Computed values

Crystal  System  Theory  Remark  Lower bound on the orders of magnitude by which uptake is faster on Cu(111) than on SiO2 at 150 °C  Upper limit of log10 of the uptake rate on Cu(111) over that on SiO2 at 150 °C
bare Cu(111) surface relative to amorphous SiO2 with 4.1 OH nm⁻²  initial uptake of isopropoxodimethylaluminium after the inhibitor acetic acid (100 Pa; a full layer wherever it stays), precursor pressure of 10 Pa  transition-state theory on r2SCAN+rVV10 (no better than guessing on published processes)  this method missed its lab check on sticking probabilities; first steps on ideal surfaces, not a film's selectivity; one patch of a glass that a learned potential made; the limits are for a further step that takes 1 s or no time; the reference surface relaxed to a lower form; the slab has a lower form; this approach missed its lab check on selectivity; uptake on Cu(111) is rough; uptake on SiO2 may be too low  -4.5  -2.4